Calculated properties

CrB-type CaSi in Cmcm was studied in WC, where its density of states within about 0.2 eV of the Fermi level equals 0.460 states/eV per atom and its mean Fermi velocity equals 3.738 10⁵ m/s. a (100)-oriented PdNiGe2 surface in Pmn2_1 (d_slab = 5.3 Å) was studied in r²SCAN, where its density of states within about 0.2 eV of the Fermi level equals 0.426 states/eV per atom. A nanosheet of 1T-PtSSe (3L) was studied in PBE+D3(BJ) (remark: doubtful), where its density of states within about 0.2 eV of the Fermi level equals 0.154 states/eV per atom. The (11-20) surface of TaNbCN in P3m1 (7.5 Å film) was studied in LDA, where its density of states within about 0.2 eV of the Fermi level equals 0.655 states/eV per atom. rhombohedral antimony in R-3m was studied in PBE+D4 (remark: doubtful), where its density of states within about 0.2 eV of the Fermi level equals 0.062 states/eV per atom. a (110)-oriented VMn surface in Pm-3m (d_slab = 10.2 Å) was studied in WC (remark: doubtful), where its density of states within about 0.2 eV of the Fermi level equals 0.925 states/eV per atom. A (010)-oriented film of PdSn (approximately 8 Å thick, with Pt on the outermost Pd sites) was studied in GGA-PBE, where its density of states within about 0.2 eV of the Fermi level equals 0.506 states/eV per atom. a (100)-oriented CeGa2Al2 surface in I4/mmm (d_slab = 4.2 Å) was studied in GGA-PBE (remark: doubtful), where its density of states within about 0.2 eV of the Fermi level equals 2.225 states/eV per atom and its spin polarisation near the Fermi level equals 69.17 %. Within WC, a (100)-oriented SnSi2CGe2 surface in Imm2 (d_slab = 5.8 Å) is found to have a density of states within about 0.2 eV of the Fermi level of 0.305 states/eV per atom. Within LDA, a (010)-oriented orthorhombic nickel germanide surface in Pnma (d_slab = 5.2 Å) is found to have a density of states within about 0.2 eV of the Fermi level of 0.511 states/eV per atom. Within GGA-PBEsol, a (10-10)-oriented MnFe2 surface in P-3m1 (d_slab = 13.6 Å) is found to have a density of states within about 0.2 eV of the Fermi level of 1.208 states/eV per atom, a spin polarisation near the Fermi level of 38.20 % and a largest spin moment on one atom of 3.030 μB. WIrO4 in Cmmm was studied in GGA-PBEsol, where its density of states within about 0.2 eV of the Fermi level equals 0.269 states/eV per atom, its shear modulus (Hill average) equals 92.40 GPa, its Young's modulus (Hill average) equals 250.8 GPa, its Poisson's ratio (Hill average) equals 0.357, its longitudinal speed of sound in a polycrystal equals 6.130 km/s and its transverse speed of sound in a polycrystal equals 2.888 km/s. Within optB86b-vdW, a (11-20)-oriented CoCuAl3 surface in P3m1 (d_slab = 8.1 Å) is found to have a density of states within about 0.2 eV of the Fermi level of 0.473 states/eV per atom. Within GGA-PBEsol, a (10-11)-oriented Pt2Cu3 surface in R-3m (d_slab = 6.9 Å) is found to have a density of states within about 0.2 eV of the Fermi level of 0.860 states/eV per atom. Within GGA-PBEsol, the (111) surface plane of purple plague (AuAl2) in Fm-3m (d_slab = 10.4 Å) is found to have a density of states within about 0.2 eV of the Fermi level of 0.524 states/eV per atom. Within GGA-PBEsol, a (11-20)-oriented GaVC2 surface in P3m1 (d_slab = 5.1 Å) is found to have a density of states within about 0.2 eV of the Fermi level of 0.317 states/eV per atom.